{"compound": "MgAl2HfO6", "space_group": "P4/mmm", "method": "DFT-PBEsol", "remark": "doubtful", "hole effective mass (harmonic mean over directions) [m₀]": 0.914}
{"compound": "inverse spinel MgGa2O4", "space_group": "Imma", "system": "uniaxially strained by +1.5% along [001]", "method": "DFT-PBEsol", "remark": "doubtful: the differences between the cells may be largely numerical noise or rounding", "hole effective mass (harmonic mean over directions) [m₀]": 0.859}
{"compound": "K2CaC2O6", "space_group": "R-3m", "system": "+3% biaxial strain in the (0001) plane, other dimensions held", "method": "PBEsol+D3", "hole effective mass (harmonic mean over directions) [m₀]": 2.442}
{"compound": "AuCu3O2", "space_group": "R-3m", "method": "r²SCAN+D4", "hole effective mass (harmonic mean over directions) [m₀]": 0.390}
{"compound": "RbKSe3", "space_group": "Cmc21", "system": "in the RbKS3 lattice", "method": "DFT-PBEsol", "hole effective mass (harmonic mean over directions) [m₀]": 0.881}
{"compound": "galena (PbS)", "space_group": "Fm-3m", "system": "+2.4% uniaxial strain along [001]", "method": "rev-vdW-DF2", "hole effective mass (harmonic mean over directions) [m₀]": 0.142, "lab value": "unstrained PbS (halite, Fm-3m): hole mass = 0.1 m_e (density-of-states)"}
{"compound": "rutile ZnF2", "method": "PBE+U", "remark": "doubtful", "hole effective mass (harmonic mean over directions) [m₀]": 1.650}
{"compound": "ordered ZnSe0.6Te0.4", "space_group": "Imm2", "system": "uniaxially strained by +1% along [001]", "method": "DFT (r2SCAN)", "hole effective mass (harmonic mean over directions) [m₀]": 0.392, "strain energy [meV atom⁻¹]": 0.332, "uniaxial stress σ (positive in tension) [GPa]": 0.483}
{"compound": "ordered Ba0.5Sr0.5HfO3", "space_group": "Imm2", "method": "DFT-PBE", "remark": "doubtful", "hole effective mass (harmonic mean over directions) [m₀]": 2.109}
{"compound": "Cu2InScO4", "space_group": "P-31m", "method": "DFT-PBEsol", "hole effective mass (harmonic mean over directions) [m₀]": 2.515}
{"compound": "Hg2ZnSe3", "space_group": "C2", "method": "PBE+D3", "hole effective mass (harmonic mean over directions) [m₀]": 1.045}
{"compound": "Mg2Zn2TeSe3", "space_group": "Fmm2", "system": "+1.5% biaxial strain in the (001) plane", "method": "PBE+D3(BJ)", "hole effective mass (harmonic mean over directions) [m₀]": 0.343}
{"compound": "Cr2GeO4F2", "space_group": "Pnma", "method": "DFT (r2SCAN)", "remark": "not the ground state; doubtful", "hole effective mass (harmonic mean over directions) [m₀]": 5.658}
{"compound": "SbSI", "space_group": "Pnma", "system": "+0.75% uniaxial strain along [001]", "method": "PBE+D3(BJ)", "remark": "doubtful", "hole effective mass (harmonic mean over directions) [m₀]": 0.596}
{"compound": "Y6ScInN8", "space_group": "P2/m", "system": "+0.5% biaxial strain in the (001) plane", "method": "optB88-vdW", "hole effective mass (harmonic mean over directions) [m₀]": 0.441, "strain energy [meV atom⁻¹]": 0.821, "mean in-plane stress (negative in compression) [GPa]": 1.842}
{"compound": "BaPbO3", "space_group": "Imma", "system": "uniaxially strained by -0.5% along [100]", "method": "DFT (r2SCAN)", "remark": "doubtful: the gap is so narrow that the bands may be inverted", "hole effective mass (harmonic mean over directions) [m₀]": 0.637}